Within transition-state theory on RPBE//r²SCAN+rVV10, the etch step (*Si)GeH(OH)2 + H2O(g) → *SiH + GeH(OH)3(g) (H2O breaking the last Ge-Si back bond) on Si(111) with one H bonded to every outermost Si atom (A = 1.15 nm² per surface cell) (remark: r2SCAN+rVV10 missed its lab check on barriers) is found to have a lg(r/s⁻¹) per free surface site at 25 °C, starting from the gas at a pressure of 1 Torr of -25.2, a lg(r/s⁻¹) per free surface site at 250 °C, starting from the gas at a pressure of 1 Torr of -13.6 and a lg(r/s⁻¹) per free surface site at 600 °C, starting from the gas at a pressure of 1 Torr of -7.3.

Within transition-state theory on RPBE//r²SCAN+rVV10, the etch step (*O)2SiF(OH) + HCl(g) → (*O)2SiClF + H2O(g) (HCl replacing OH) on α-quartz SiO2(0001) surface with 9.7 geminal OH groups per nm² (1.44 nm² slab model) (remark: r2SCAN+rVV10 missed its lab check on barriers) is found to have a log10 of the rate of passage through the TS in s⁻¹ per free site from the gas-phase reactant at 1 Torr and 25 °C of -24.9, a log10 of the rate of passage through the TS in s⁻¹ per free site from the gas-phase reactant at 1 Torr and 250 °C of -13.4 and a log10 of the rate of passage through the TS in s⁻¹ per free site from the gas-phase reactant at 1 Torr and 600 °C of -7.3.

Within transition-state theory on ωB97M-V//r²SCAN+rVV10, the etch step (*Ge)2(*SiH)GeF + HF(g) → (*Ge)2GeF2 + *SiH2 (HF breaking the Ge-Si dimer bond) on 2×1-reconstructed Si0.5Ge0.5(100) surface, one H per dimer atom (A = 1.22 nm² per surface cell) (remark: r2SCAN+rVV10 missed its lab check on barriers; one random arrangement of the alloy) is found to have a lg(r/s⁻¹) per free surface site at 25 °C, starting from the gas at a pressure of 1 Torr of -17.6, a lg(r/s⁻¹) per free surface site at 250 °C, starting from the gas at a pressure of 1 Torr of -8.7, a lg(r/s⁻¹) per free surface site at 600 °C, starting from the gas at a pressure of 1 Torr of -3.8, a lg(k/s⁻¹) at 25 °C, reactant already adsorbed of -14.9, a lg(k/s⁻¹) at 250 °C, reactant already adsorbed of -3.0 and a lg(k/s⁻¹) at 600 °C, reactant already adsorbed of 3.3.